tetragonal AgCd2GaSe4 [I-4, no. 82] | PBEsol | atomic volume 26.2 Å³/atom
hexagonal Zr4InN2S [P-6m2, no. 187] | LDA | atomic volume 15.5 Å³/atom
LaAuS2 [Pmma] | PBEsol | atomic volume 24.3 Å³/atom
Hf3TaN4 [P-6m2] | HSE06 | atomic volume 11.3 Å³/atom
MgLa2SiO6 [I4/m], +2.4% biaxial strain in the (001) plane | r²SCAN | atomic volume 11.4 Å³/atom
orthorhombic ordered PtSe0.5S0.5 [Fmmm, no. 69] | LDA | atomic volume 19.3 Å³/atom
rhombohedral Ca2AsPS6 [R3, no. 146], +1% (0001) biaxial strain | LDA | atomic volume 22.8 Å³/atom
tetragonal WMo2Pt [P4/mmm, no. 123] | PET-OMAD-S (machine-learned potential) | atomic volume 15.2 Å³/atom